DFT results

According to r2SCAN on r2SCAN+rVV10 geometries, the reaction Sn-O + CH3OH → Sn-OCH3 + H-O of one molecule with one Sn-O bond in SnO2 in the amorphous state (at one 1.92 Å bond picked for a low transition state, with the attacked Sn bonded to 6 O, and the leaving O to 2 Sn at an angle of 140° to the bond) (remark: barely checked against measurements; a learned potential made the glass; other bonds change too; probably about 0.2 eV too low, to judge by coupled cluster on molecules; the search is unsure in glasses with a metal; includes the molecule's move from another atom, where it may react more easily; the attacked bond doesn't fully break) has an activation energy relative to the molecule's lowest-energy state next to the bond of 0.66 eV.